Computed values

Calculations on an O atom (bonded to 2 In and 1 Ga; 2.61 Å from the defect) at an O vacancy with one H 2.5 Å away (charge -1; as H on metal; the missing O was bonded to 4 In; the metals nearest to the vacant site are In at 1.9 Å, In at 2.0 Å, In at 2.0 Å, In at 2.4 Å and In at 3.7 Å) in amorphous oxide with a metal composition of In:Ga:Zn = 4:1:1 with LAK on r2SCAN geometries (remark: such values missed their lab check; a learned potential made the glass; the structure isn't a minimum in HSE06; it may ionize in a larger cell; metals trap two of the electrons, and in HSE06 such forms are almost never as stable as charge +1; includes a lasting rearrangement of the glass) yield a NQCC C_Q for ¹⁷O of 4.78 MHz. With DFT (r2SCAN), we obtain for an O atom (bonded to 3 In and 1 Zn; 3.06 Å from the defect) at an O vacancy holding one H (charge -1; as H on metal; the missing O was bonded to 1 In and 2 Ga; nearest metals In at 1.8 Å, Ga at 1.8 Å, Ga at 2.4 Å, Zn at 2.8 Å and In at 2.9 Å) in amorphous oxide with a metal composition of In:Ga:Zn = 2:3:1 (remark: such values missed their lab check; a learned potential made the glass; metals trap two of the electrons, and in HSE06 such forms are almost never as stable as charge +1) a NQCC C_Q for ¹⁷O of -1.55 MHz and an EFG asymmetry parameter η of 0.75. With LAK on r2SCAN geometries, we obtain for an O atom (bonded to 2 In and 2 Zn at 1.98 to 2.23 Å) in amorphous ternary oxide containing indium and zinc in a mole ratio of 1 to 2 (defect-free, quenched sample 4) (remark: such values missed their lab check; a learned potential made the glass; the sign means little, as η is near 1) a NQCC C_Q for ¹⁷O of 2.20 MHz. Calculations on an O atom (bonded to 1 In, 1 Ga and 1 Zn at 1.87 to 2.09 Å) in amorphous In-Ga-Zn oxide (In:Ga:Zn = 3:2:1) (defect-free, quenched sample 6) with LAK on r2SCAN geometries (remark: such values missed their lab check; a learned potential made the glass) yield a NQCC C_Q for ¹⁷O of 5.86 MHz. With DFT (r2SCAN), we obtain for an O atom (bonded to 1 In, 1 Ga and 2 Zn; 3.73 Å from the defect) (the higher in coupling of 2 such) at an O vacancy (charge +2; the missing O was bonded to 2 In and 1 Zn; nearest metals In at 1.7 Å, In at 2.4 Å, Zn at 2.8 Å, Ga at 3.1 Å and Zn at 3.5 Å) in amorphous In-Ga-Zn oxide (In:Ga:Zn = 2:1:2) (remark: such values missed their lab check; a learned potential made the glass) a NQCC C_Q for ¹⁷O of 2.62 MHz and an EFG asymmetry parameter η of 0.63. With HSE06 on r2SCAN geometries, we obtain for an O atom (bonded to 1 In and 3 Zn; 2.62 Å from the defect) (the higher in coupling of 2 such) at an O vacancy with one H 2.7 Å away (charge -1; as H on metal; the missing O was bonded to 4 Zn; the metals nearest to the vacant site are Zn at 1.6 Å, Zn at 1.7 Å, Zn at 1.7 Å, Zn at 2.8 Å and Zn at 3.1 Å) in amorphous ternary oxide containing indium and zinc in a mole ratio of 1 to 5 (remark: such values missed their lab check; a learned potential made the glass; metals trap two of the electrons, and in HSE06 such forms are almost never as stable as charge +1) a NQCC C_Q for ¹⁷O of 4.12 MHz. Calculations on an O atom (bonded to 2 Ga and 1 Zn; 2.64 Å from the defect) at an O vacancy with one H 3.7 Å away (charge -1; as H on metal; the missing O was bonded to 1 Ga and 3 Zn; the metals nearest to the vacant site are Ga at 1.3 Å, Ga at 1.7 Å, Zn at 2.3 Å, Zn at 3.3 Å and Zn at 3.4 Å) in amorphous In-Ga-Zn oxide (In:Ga:Zn = 1:3:6) with HSE06 on r2SCAN geometries (remark: such values missed their lab check; a learned potential made the glass; metals trap two of the electrons, and in HSE06 such forms are almost never as stable as charge +1) yield a NQCC C_Q for ¹⁷O of 5.98 MHz. Calculations on an O atom (bonded to 1 In and 2 Zn at 1.90 to 2.11 Å) in amorphous oxide with a metal composition of In:Ga:Zn = 2:1:3 (defect-free, quenched sample 4) with LAK on r2SCAN geometries (remark: such values missed their lab check; a learned potential made the glass) yield a NQCC C_Q for ¹⁷O of 3.20 MHz. Calculations on an O atom (of a hydroxyl; neighbours In at 2.27 Å (which has 5 O), In at 2.28 Å (5 O), In at 2.29 Å (6 O); H at 0.967 Å; 0.97 Å from the defect) at interstitial H (charge +1; as a hydroxyl; nearest metals In at 2.5 Å, Ga at 2.6 Å, In at 2.7 Å, In at 2.7 Å and In at 2.7 Å) in amorphous In-Ga-Zn oxide (In:Ga:Zn = 3:1:1) with LAK on r2SCAN geometries (remark: such values missed their lab check; a learned potential made the glass) yield a NQCC C_Q for ¹⁷O of -6.70 MHz and an EFG asymmetry parameter η of 0.41. With LAK on r2SCAN geometries, we obtain for an O atom (bonded to 4 In; 3.48 Å from the defect) at interstitial H (charge -1; as a hydroxyl; nearest metals In at 2.4 Å, In at 2.6 Å, In at 2.6 Å, In at 2.9 Å and In at 2.9 Å) in a-In<sub>2</sub>O<sub>3</sub> (remark: such values missed their lab check; a learned potential made the glass; it may ionize in a larger cell; metals trap two of the electrons, and in HSE06 such forms are almost never as stable as charge +1; includes a lasting rearrangement of the glass) a NQCC C_Q for ¹⁷O of 2.32 MHz. Calculations on an O atom (bonded to 3 Ga at 1.91 to 2.05 Å) in amorphous Ga-Zn oxide (Ga:Zn = 5:1) (defect-free, quenched sample 4) with r2SCAN with semicore states (remark: such values missed their lab check; a learned potential made the glass) yield a NQCC C_Q for ¹⁷O of 4.53 MHz. Calculations on an O atom (bonded to 4 In at 2.11 to 2.48 Å) in amorphous oxide with a metal composition of In:Ga:Zn = 10:1:1 (defect-free, quenched sample 7) with LAK on r2SCAN geometries (remark: such values missed their lab check; a learned potential made the glass) yield a NQCC C_Q for ¹⁷O of 1.75 MHz. Calculations on an O atom (bonded to 1 Ga and 3 Zn; 2.97 Å from the defect) at an O vacancy (charge +2; the missing O was bonded to 2 In and 1 Ga; nearest metals Ga at 1.8 Å, In at 2.4 Å, In at 2.6 Å, Zn at 3.2 Å and In at 3.5 Å) in amorphous In-Ga-Zn oxide (In:Ga:Zn = 5:1:6) with LAK on r2SCAN geometries (remark: such values missed their lab check; a learned potential made the glass; the sign means little, as η is near 1) yield a NQCC C_Q for ¹⁷O of -2.65 MHz. With HSE06 on r2SCAN geometries, we obtain for an O atom (bonded to 3 In; to 4 In without the defect; 2.44 Å from the defect) at an O vacancy (charge 0; the missing O was bonded to 3 In; nearest metals In at 1.6 Å, In at 1.8 Å, In at 2.3 Å, Ga at 3.6 Å and In at 3.8 Å) in amorphous ternary oxide containing indium and gallium in a mole ratio of 3 to 1 (remark: such values missed their lab check; a learned potential made the glass) a NQCC C_Q for ¹⁷O of 4.88 MHz. Calculations on an O atom (bonded to 1 In and 2 Ga; 3.38 Å from the defect) at an O vacancy (charge +2; the missing O was bonded to 2 Ga; nearest metals Ga at 1.6 Å, Ga at 2.7 Å, Zn at 2.8 Å, Ga at 3.1 Å and In at 3.5 Å) in amorphous In-Ga-Zn oxide (In:Ga:Zn = 1:3:2) with HSE06 on r2SCAN geometries (remark: such values missed their lab check; a learned potential made the glass; includes a lasting rearrangement of the glass) yield a NQCC C_Q for ¹⁷O of 5.74 MHz. Calculations on an O atom (neighbours Ga at 1.84 Å (which has 4 O), Ga at 1.91 Å (4 O), Ga at 1.94 Å (3 O); 2.43 Å from the defect) at an O vacancy (charge 0; the missing O was bonded to 2 In and 1 Ga; nearest metals Ga at 1.4 Å, In at 2.1 Å, In at 2.5 Å, Ga at 2.9 Å and Ga at 3.3 Å) in amorphous ternary oxide containing indium and gallium in a mole ratio of 1 to 2 with LAK on r2SCAN geometries (remark: such values missed their lab check; a learned potential made the glass) yield a NQCC C_Q for ¹⁷O of 4.44 MHz and an EFG asymmetry parameter η of 0.35. With LAK on r2SCAN geometries, we obtain for an O atom (bonded to 3 In and 1 Zn; 3.40 Å from the defect) at interstitial H (charge -1; as a hydroxyl; nearest metals Zn at 2.3 Å, Zn at 2.4 Å, Zn at 2.7 Å, In at 2.7 Å and In at 3.0 Å) in amorphous In-Zn oxide (In:Zn = 2:1) (remark: such values missed their lab check; a learned potential made the glass; it may ionize in a larger cell; metals trap two of the electrons, and in HSE06 such forms are almost never as stable as charge +1) a NQCC C_Q for ¹⁷O of -1.38 MHz. With DFT (r2SCAN), we obtain for an O atom (bonded to 2 In and 1 Ga; 3.87 Å from the defect) at an O vacancy holding one H (charge -1; as H on metal; the missing O was bonded to 2 In and 2 Ga; nearest metals In at 1.9 Å, Ga at 2.1 Å, In at 2.2 Å, Ga at 2.3 Å and Ga at 3.4 Å) in amorphous ternary oxide containing indium and gallium in a mole ratio of 2 to 1 (remark: such values missed their lab check; a learned potential made the glass; it may ionize in a larger cell; metals trap two of the electrons, and in HSE06 such forms are almost never as stable as charge +1; includes a lasting rearrangement of the glass) a NQCC C_Q for ¹⁷O of 2.21 MHz and an EFG asymmetry parameter η of 0.70. Calculations on an O atom (bonded to 2 In and 1 Zn; 3.45 Å from the defect) at an O vacancy (charge +2; the missing O was bonded to 2 In, 1 Ga and 1 Zn; nearest metals In at 2.0 Å, Ga at 2.1 Å, In at 2.6 Å, Zn at 2.8 Å and Zn at 3.2 Å) in amorphous oxide with a metal composition of In:Ga:Zn = 3:1:2 with DFT (r2SCAN) (remark: such values missed their lab check; a learned potential made the glass; includes a lasting rearrangement of the glass) yield a NQCC C_Q for ¹⁷O of 5.15 MHz and an EFG asymmetry parameter η of 0.82. Calculations on an O atom (bonded to 1 In and 2 Ga; 2.82 Å from the defect) at an O vacancy (charge +2; the missing O was bonded to 1 In, 1 Ga and 1 Zn; nearest metals Ga at 1.9 Å, Zn at 2.1 Å, In at 3.0 Å, In at 3.1 Å and In at 3.4 Å) in amorphous oxide with a metal composition of In:Ga:Zn = 1:2:1 with LAK on r2SCAN geometries (remark: such values missed their lab check; a learned potential made the glass; the structure isn't a minimum in HSE06; includes a lasting rearrangement of the glass) yield a NQCC C_Q for ¹⁷O of 5.51 MHz. Calculations on an O atom (bonded to 2 In and 1 Ga; 3.18 Å from the defect) at an O vacancy (charge 0; the missing O was bonded to 2 In and 2 Ga; nearest metals In at 2.0 Å, Ga at 2.0 Å, Ga at 2.4 Å, In at 2.9 Å and In at 3.4 Å) in amorphous ternary oxide containing indium and gallium in a mole ratio of 1 to 1 with LAK on r2SCAN geometries (remark: such values missed their lab check; a learned potential made the glass) yield a NQCC C_Q for ¹⁷O of 5.07 MHz. With HSE06 on r2SCAN geometries, we obtain for an O atom (bonded to 2 In and 1 Ga; 3.85 Å from the defect) at two interstitial H from a split H2 (charge 0; as one H on metal and a hydroxyl; the metals nearest to either H are Zn at 1.9 Å, In at 1.9 Å, Ga at 2.4 Å, In at 2.5 Å and Zn at 3.2 Å) in InGaZnO<sub>4</sub> (amorphous, low density, 4.75 g/cm³) (remark: such values missed their lab check; a learned potential made the glass) a NQCC C_Q for ¹⁷O of 5.04 MHz. Calculations on an O atom (bonded to 3 Ga; 3.16 Å from the defect) at interstitial H (charge -1; as a hydroxyl; nearest metals Ga at 2.6 Å, In at 2.7 Å, Ga at 2.8 Å, Ga at 2.9 Å and Ga at 3.2 Å) in amorphous In-Ga oxide (In:Ga = 1:5) with LAK on r2SCAN geometries (remark: such values missed their lab check; a learned potential made the glass; metals trap two of the electrons, and in HSE06 such forms are almost never as stable as charge +1; includes a lasting rearrangement of the glass) yield a NQCC C_Q for ¹⁷O of 5.18 MHz. With LAK on r2SCAN geometries, we obtain for an O atom (neighbours Ga at 1.86 Å (which has 4 O), Ga at 1.89 Å (4 O), Ga at 2.06 Å (4 O); H at 2.28 Å; 2.28 Å from the defect) at interstitial H (charge -1; as H on metal; nearest metals Ga at 1.7 Å, Ga at 1.8 Å, Ga at 2.6 Å, Zn at 2.7 Å and In at 3.1 Å) in amorphous oxide with a metal composition of In:Ga:Zn = 1:4:1 (remark: such values missed their lab check; a learned potential made the glass; usually not the lowest form at this charge) a NQCC C_Q for ¹⁷O of 5.14 MHz and an EFG asymmetry parameter η of 0.34.